Task: estimate the r²SCAN result for Ca6TaO8 (Fm-3m).
Answer: calculated electronic band gap 0.0 eV

Task: estimate the r²SCAN result for Ta2In2C (P63/mmc).
Answer: modulus of rigidity 80 GPa and Young's modulus 203 GPa

Q: What does r²SCAN give for KTaSiO5 (C2/c)?
A: The mass density is 5.23 g/cm3, the energy above the convex hull of competing phases is 57 meV atom⁻¹ and the cohesive energy Ec is 6.39 eV atom⁻¹.

Q: What does r2SCAN+rVV10 give for Y2W5O2 (I4/mmm)?
A: The modulus of rigidity is 130 GPa and the Young's modulus is 329 GPa.

Task: estimate the r²SCAN result for W3TeS5 (R3m) (elements: metals).
Answer: formation energy E_f of the most favorable swap defect between two different elements 7.51 eV

Task: estimate the r2SCAN+rVV10 result for the (131) surface of Zn2SbN3 (C2/m).
Answer: γ_surf 1.1 J/m²

Q: What does r²SCAN give for Ta4Sn2C3 (P-3m1)?
A: The magnetic moment is 0.0 μB/atom.

Task: estimate the revTPSS result for Pt4CdGa4Si3 (R3m).
Answer: mass density 10.05 g/cm3 and DOS(EF) 0.32 per eV per atom

Task: estimate the r²SCAN result for the (2-1-11) surface of NaAg2Y3F12 (P3).
Answer: γ_surf 0.7 J/m²

Q: What does r²SCAN give for Zr3C2Te (P-3m1)?
A: The equilibrium crystal shape (ECS) elongation is 1, the flatness of the crystal's equilibrium form is 1.96, the largest {hkl} Wulff area fraction is 60 %, the average surface energy γ_avg of the Wulff particle is 0.95 J/m², the formation energy E_f of 5 nm NPs is -0.829 eV atom⁻¹ and the Wulff crystal sphericity is 0.79.

Q: What does r2SCAN+D4 give for Hf2GeTe2 (P6_3/mmc)?
A: The heat of formation is -0.8 eV atom⁻¹.

Q: What does r²SCAN give for a Ba2NiGe2(4 0 -1) slab (C2/m) (spin-paired calculation)?
A: The γ_surf is 0.4 J/m².